| Compound | Symmetry | Case | Method | Result |
|---|---|---|---|---|
| Pt9Li4H27 | P6/mmm, hexagonal | - | r2SCAN meta-GGA | total magnetic moment per atom 0.00 Bohr magnetons per atom |
| Rh2BaSiS6 | P2_1/c, monoclinic | - | r2SCAN meta-GGA | formation energy per atom -1.04 eV/atom |
| Li2NiMn2AlO8 | C2/m | double counting: following, bands: pbesol, kelvin: 600 | PBEsol+DMFT at 600 K, paramagnetic | E_g (DMFT, paramagnetic) 0.6 eV; largest long-lived local moment along one axis in paramagnetic DMFT 2.97 μB; largest DMFT instantaneous on-site magnetic moment (z component) 3.16 μB |
| W3Nb3Ca2O18 | P-3m1, trigonal | - | r2SCAN meta-GGA | compression modulus 84 GPa |
| MoS2-type ReN2 | P6_3/mmc, hexagonal | - | r2SCAN meta-GGA | maximum atomic magnetic moment μ_max 0.26 μB; J_s 0.00 T; absolute spin polarisation at the Fermi level 0.00 %; energy advantage of parallel spin alignment over the best alternative arrangement -8 meV per magnetic atom |
| Cu5CoSc6O13 | Amm2 | - | r²SCAN+U | calculated smallest direct band-gap energy E_g,dir 0.31 eV |
| Zn2SbAs | P2_12_12_1, orthorhombic | - | r²SCAN+rVV10 | shear modulus μ 38 GPa; Young's modulus 96 GPa |
| Ti2Ba2O5 | P4/mmm, tetragonal | - | r2SCAN meta-GGA | maximum atomic magnetic moment μ_max 0.32 μB; J_s 0.00 T; absolute spin polarisation at the Fermi level 0.00 %; energy advantage of parallel spin alignment over the best alternative arrangement -14 meV per magnetic atom |